First-principles data

At the r2SCAN+rVV10 level, a surface Ru atom (bonded to 2 H, 6 Al and 4 Ru, and to B of the adsorbate; 0.2 Å above the adsorbate-free surface's top heavy atom) beside reacted B2H6 (split into B2H4 (on Ru) and 2 × H (on Ru)) on bare RuAl (110) substrate (at a coverage of 1.00/nm²) (remark: other products may be lower) shows a shortest bond length Ru-H of 1.69 Å, a longest bond length Ru-H of 1.78 Å, a shortest bond length Ru-Al of 2.59 Å, a longest bond length Ru-Al of 2.75 Å, a shortest bond length Ru-Ru of 2.93 Å and a longest bond length Ru-Ru of 3.12 Å. According to r2SCAN+rVV10, a surface Ru atom (bonded to 2 H and 9 Ru, and to O of the adsorbate; level with the adsorbate-free surface's top heavy atom; one of 3 alike) beside reacted acetone (turned into C3H7O (with H from the slab, on Ru)) on Ru(0001) surface with a monolayer of hydrogen adsorbed at fcc hollow sites (at a coverage of 0.99/nm²) (remark: other products may be lower) has a shortest bond length Ru-H of 1.87 Å, a longest bond length Ru-H of 1.89 Å, a shortest bond length Ru-Ru of 2.61 Å, a longest bond length Ru-Ru of 2.76 Å and a bond length Ru-O (to the adsorbate) of 2.13 Å.